Computed values

We ran DFT-LDA on K<sub>2</sub>SnHfSe<sub>4</sub> (P-1, no. 2) (remark: doubtful: it includes the strain energy of another functional's geometry) and found that its E<sub>rel</sub> (reference: P2/m ordering, 46% unlike pairs) is 124.1 meV per atom. We ran HSE on Y<sub>4</sub>SnPTe<sub>2</sub> (Imma, no. 74) (C2/m chemical order, 62% hetero-pairs) (remark: doubtful: it includes the strain energy of another functional's geometry) and found that its E<sub>rel</sub> (reference: P2/m ordering, 46% unlike pairs) is 75.22 meV per atom.